LDA predicts that PtS4Se2Sn3Te2 (space group #1) has a mean atomic volume of 23.4 A^3/atom.